DFT results

At the HISS level, an O vacancy in the near-interface region of SiO2 on strained Si0.75Ge0.25(001) (matched to Si) (interface 1, depth 0.4 Å into a-SiO2, 2 silicon neighbors) (remark: one site in one model; shallow levels aren't counted) shows a stable charge state across the Si0.75Ge0.25 band gap of 0.00 e.